{"compound": "GaAl2As3", "space_group": "I-4m2", "system": "(100) surface, 6.0 Å film", "method": "PBEsol", "ionisation energy [eV]": 5.3}
{"compound": "ZnSnO3", "space_group": "C2/m", "system": "(001) surface, 17.6 Å film", "experimental value": "ZnSnO3 (phase not stated): band gap = 3.5 eV (1e+20 carriers per cm³)", "method": "HSE06@PBE", "theoretical band gap [eV]": 3.0}
{"compound": "ordered Sb₂Se₁.₅Te₁.₅", "space_group": "C2/m, no. 12", "method": "r²SCAN+D3(BJ)", "atomic volume [Å³ per atom]": 30}
{"compound": "MoRe₃Te₈", "space_group": "Pm, no. 6", "method": "LDA", "electronic DOS in a window of about ±0.4 eV centered on the Fermi energy [states/eV per atom]": 0.464}
{"compound": "InTi₃O₆", "space_group": "R3, no. 146", "method": "r²SCAN", "magnetic moment per atom [Bohr magnetons per atom]": 0.3}
{"compound": "ZnZrO₃ (zinc zirconate)", "space_group": "R3c, no. 161", "system": "zinc-site aluminum (AlZn), 1 in 8", "method": "SevenNet-0+D3(BJ) (machine-learned potential)", "substitution energy [eV]": -3.1}
{"compound": "HfZrO4", "space_group": "Pmmn", "system": "(100) surface, 3.6 Å film", "method": "PBEsol", "ionisation energy [eV]": 6.1}
{"compound": "AuBiAsCl", "space_group": "R3m", "method": "PBE+D3(BJ)", "electronic DOS in a window of about ±0.2 eV centered on the Fermi energy [states/eV per atom]": 0.647, "mean carrier speed at the Fermi energy [10⁵ m/s]": 4.501}